When a substitutionally disordered alloy of Y0.667In5.333WO12 (space group R-3, No. 148) is calculated with DFT-r2SCAN, the mixing enthalpy is 5.7 meV/atom, the enthalpic interaction parameter is 0.183 eV per shared site, the crystallographic density Dx is 7.34 g/cm³ and the V/V_Vegard − 1 is 0.2 %.
When a random alloy of Zr0.5Ta1.5Si (space group I4/mcm) is calculated with DFT-r2SCAN, the mixing enthalpy is 27.8 meV/atom, the enthalpic interaction parameter is 0.222 eV per shared site, the crystallographic density Dx is 11.42 g/cm³ and the V/V_Vegard − 1 is -0.5 %.
When a random alloy of In0.367Al0.633N (space group P63mc) is calculated with DFT-r2SCAN, the mixing enthalpy is 65.6 meV/atom, the enthalpic interaction parameter is 0.565 eV per shared site, the crystallographic density Dx is 5.01 g/cm³ and the V/V_Vegard − 1 is -0.2 %.
When a random alloy of Zr0.925Si0.075O2 (space group P21/c) is calculated with DFT-r2SCAN, the mixing enthalpy is 38.5 meV/atom, the enthalpic interaction parameter is 1.663 eV per shared site, the crystallographic density Dx is 5.64 g/cm³ and the V/V_Vegard − 1 is 1.4 %.
We ran DFT-r2SCAN on a substitutionally disordered alloy of Nb0.5Ti1.5AlC (space group P63/mmc, No. 194) and found that its mixing enthalpy is -10.2 meV/atom, its enthalpic interaction parameter is -0.109 eV per shared site, its crystallographic density Dx is 4.66 g/cm³ and its V/V_Vegard − 1 is -0.1 %.
When a substitutionally disordered alloy of Ge0.629Pb0.371Te (space group R3m, No. 160) is calculated with r²SCAN+rVV10, the mixing enthalpy is 31.7 meV/atom, the enthalpic interaction parameter is 0.271 eV per shared site, the crystallographic density Dx is 6.85 g/cm³ and the V/V_Vegard − 1 is 2.3 %.
We ran DFT-r2SCAN on a random alloy of Cu0.75Ag0.25GaS2 (space group I-42d) and found that its mixing enthalpy is 10.7 meV/atom, its enthalpic interaction parameter is 0.228 eV per shared site, its crystallographic density Dx is 4.49 g/cm³ and its V/V_Vegard − 1 is -0.1 %.
We ran r²SCAN+rVV10 on a substitutionally disordered alloy of Sc2Te0.312S2.688 (space group Fddd, No. 70) and found that its mixing enthalpy is 20.8 meV/atom, its enthalpic interaction parameter is 0.371 eV per shared site, its crystallographic density Dx is 3.27 g/cm³ and its V/V_Vegard − 1 is 0.2 %.
When a substitutionally disordered alloy of Ir0.746Pt0.254 (space group Fm-3m, No. 225) is calculated with DFT-r2SCAN, the mixing enthalpy is 48.6 meV/atom, the enthalpic interaction parameter is 0.257 eV per shared site, the crystallographic density Dx is 22.14 g/cm³ and the V/V_Vegard − 1 is 0.0 %.
We ran r²SCAN+rVV10 on a substitutionally disordered alloy of SnS0.9Te0.1 (space group Pnma, No. 62) and found that its mixing enthalpy is 13.4 meV/atom, its enthalpic interaction parameter is 0.298 eV per shared site, its crystallographic density Dx is 5.22 g/cm³ and its V/V_Vegard − 1 is 1.0 %.
When a substitutionally disordered alloy of In0.1Sc0.9TaO4 (space group P2/c, No. 13) is calculated with DFT-r2SCAN, the mixing enthalpy is 1.0 meV/atom, the enthalpic interaction parameter is 0.068 eV per shared site, the crystallographic density Dx is 7.03 g/cm³ and the V/V_Vegard − 1 is 0.0 %.
When a substitutionally disordered alloy of Mo1.5W0.5B (space group I4/mcm, No. 140) is calculated with DFT-r2SCAN (remark: The cell didn't keep the structure that is given, since the atoms of one kind of site moved 0.18 Å together, so its values are those of a distorted form), the mixing enthalpy is -8.2 meV/atom, the enthalpic interaction parameter is -0.066 eV per shared site, the crystallographic density Dx is 11.2 g/cm³ and the V/V_Vegard − 1 is 0.1 %.
We ran DFT-r2SCAN on a random alloy of Nb0.75V2.25B2 (space group P4/mbm) and found that its mixing enthalpy is 61.5 meV/atom, its enthalpic interaction parameter is 0.547 eV per shared site, its crystallographic density Dx is 6.48 g/cm³ and its V/V_Vegard − 1 is 1.0 %.
When a substitutionally disordered alloy of Sn0.756Ca0.244Te (space group Fm-3m, No. 225) is calculated with r²SCAN+rVV10, the mixing enthalpy is 23.7 meV/atom, the enthalpic interaction parameter is 0.256 eV per shared site, the crystallographic density Dx is 5.88 g/cm³ and the V/V_Vegard − 1 is 1.0 %.
We ran DFT-r2SCAN on a random alloy of Zn0.125Mg0.875GeO3 (space group R-3) and found that its mixing enthalpy is -0.4 meV/atom, its enthalpic interaction parameter is -0.020 eV per shared site, its crystallographic density Dx is 5.13 g/cm³ and its V/V_Vegard − 1 is 0.0 %.
We ran DFT-r2SCAN on a substitutionally disordered alloy of V1.5Nb0.5GaC (space group P63/mmc, No. 194) and found that its mixing enthalpy is 26.2 meV/atom, its enthalpic interaction parameter is 0.280 eV per shared site, its crystallographic density Dx is 6.80 g/cm³ and its V/V_Vegard − 1 is 0.6 %.
We ran DFT-r2SCAN on a random alloy of La0.238Nd0.762AlO3 (space group Pm-3m) and found that its mixing enthalpy is -2.5 meV/atom, its enthalpic interaction parameter is -0.069 eV per shared site, its crystallographic density Dx is 6.80 g/cm³ and its V/V_Vegard − 1 is 0.4 %.
We ran DFT-r2SCAN on a substitutionally disordered alloy of Sc2S2.25Se0.75 (space group Fddd, No. 70) and found that its mixing enthalpy is 5.2 meV/atom, its enthalpic interaction parameter is 0.046 eV per shared site, its crystallographic density Dx is 3.33 g/cm³ and its V/V_Vegard − 1 is 0.0 %.
When a substitutionally disordered alloy of ZnSi0.375Ge0.625N2 (space group Pna21, No. 33) is calculated with DFT-r2SCAN, the mixing enthalpy is 6.3 meV/atom, the enthalpic interaction parameter is 0.108 eV per shared site, the crystallographic density Dx is 5.67 g/cm³ and the V/V_Vegard − 1 is 0.0 %.
We ran r²SCAN+rVV10 on a substitutionally disordered alloy of B0.964Sb0.036N (space group P63/mmc, No. 194) (remark: The cell didn't keep the structure that is given, since its atoms moved up to 1.2 Å from their sites, so its values are those of a distorted form) and found that its mixing enthalpy is 24.1 meV/atom, its enthalpic interaction parameter is 1.401 eV per shared site, its crystallographic density Dx is 2.46 g/cm³ and its V/V_Vegard − 1 is 6.3 %.
When a random alloy of Cu2Hg0.25Mn0.75SiSe4 (space group Pmn21) is calculated with DFT-r2SCAN, the mixing enthalpy is 0.9 meV/atom, the enthalpic interaction parameter is 0.040 eV per shared site, the net spin moment ms is 0.00 Bohr magnetons per atom, the crystallographic density Dx is 5.33 g/cm³ and the V/V_Vegard − 1 is 0.0 %.
We ran r²SCAN+U on a random alloy of Y0.75Ca0.25TiO3 (space group Pnma) and found that its mixing enthalpy is 0.9 meV/atom, its enthalpic interaction parameter is 0.025 eV per shared site, its net spin moment ms is 0.15 Bohr magnetons per atom, its crystallographic density Dx is 4.97 g/cm³ and its V/V_Vegard − 1 is 0.1 %.
When a substitutionally disordered alloy of Co2Fe0.5Mn0.5Al (space group Fm-3m, No. 225) is calculated with DFT-r2SCAN, the mixing enthalpy is -2.8 meV/atom, the enthalpic interaction parameter is -0.044 eV per shared site, the net spin moment ms is 1.16 Bohr magnetons per atom, the crystallographic density Dx is 7.33 g/cm³ and the V/V_Vegard − 1 is 0.1 %.
When a substitutionally disordered alloy of SrZnAs0.733Sb0.267F (space group P4/nmm, No. 129) is calculated with DFT-r2SCAN, the mixing enthalpy is 6.7 meV/atom, the enthalpic interaction parameter is 0.138 eV per shared site, the crystallographic density Dx is 5.42 g/cm³ and the V/V_Vegard − 1 is 0.2 %.
We ran r²SCAN+rVV10 on a random alloy of In0.633Ru0.367Sb (space group F-43m) (remark: The cell didn't keep the structure that is given, since its atoms moved up to 1.9 Å from their sites and it was strained by 8%, so its values are those of a distorted form) and found that its mixing enthalpy is -28.1 meV/atom, its enthalpic interaction parameter is -0.242 eV per shared site, its crystallographic density Dx is 7.12 g/cm³ and its V/V_Vegard − 1 is -11.3 %.
When a substitutionally disordered alloy of SnTe0.5As0.5 (space group Fm-3m, No. 225) is calculated with r²SCAN+rVV10, the mixing enthalpy is 49.5 meV/atom, the enthalpic interaction parameter is 0.396 eV per shared site, the crystallographic density Dx is 6.63 g/cm³ and the V/V_Vegard − 1 is 0.7 %.
When a substitutionally disordered alloy of Ni1.5Zn1.5V2O8 (space group Cmce, No. 64) is calculated with r²SCAN+U, the mixing enthalpy is 0.5 meV/atom, the enthalpic interaction parameter is 0.009 eV per shared site, the crystallographic density Dx is 4.88 g/cm³ and the V/V_Vegard − 1 is -0.1 %.
When a random alloy of Sr2.2Ba0.8V2O8 (space group R-3m) is calculated with DFT-r2SCAN (remark: The cell didn't keep the structure that is given, since the atoms of one kind of site moved 0.18 Å together, so its values are those of a distorted form), the mixing enthalpy is 5.6 meV/atom, the enthalpic interaction parameter is 0.125 eV per shared site, the crystallographic density Dx is 4.66 g/cm³ and the V/V_Vegard − 1 is 0.4 %.
We ran DFT-r2SCAN on a substitutionally disordered alloy of Cu1.9In0.1O (space group Pn-3m, No. 224) (remark: The cell didn't keep the structure that is given, since its atoms moved up to 1.3 Å from their sites, so its values are those of a distorted form) and found that its mixing enthalpy is 0.4 meV/atom, its enthalpic interaction parameter is 0.014 eV per shared site, its crystallographic density Dx is 6.30 g/cm³ and its V/V_Vegard − 1 is -0.5 %.
When a random alloy of Mg0.867Pt0.133S (space group Fm-3m) is calculated with DFT-r2SCAN, the mixing enthalpy is 40.5 meV/atom, the enthalpic interaction parameter is 0.701 eV per shared site, the net spin moment ms is 0.00 Bohr magnetons per atom, the crystallographic density Dx is 3.68 g/cm³ and the V/V_Vegard − 1 is 3.1 %.
When a substitutionally disordered alloy of Hf0.938Mo0.062O2 (space group P21/c, No. 14) is calculated with DFT-r2SCAN, the mixing enthalpy is 4.6 meV/atom, the enthalpic interaction parameter is 0.234 eV per shared site, the net spin moment ms is 0.04 Bohr magnetons per atom, the crystallographic density Dx is 9.90 g/cm³ and the V/V_Vegard − 1 is 0.1 %.
We ran DFT-r2SCAN on a substitutionally disordered alloy of W0.5Ni1.5B (space group I4/mcm, No. 140) and found that its mixing enthalpy is 121.0 meV/atom, its enthalpic interaction parameter is 0.968 eV per shared site, its crystallographic density Dx is 10.95 g/cm³ and its V/V_Vegard − 1 is 2.9 %.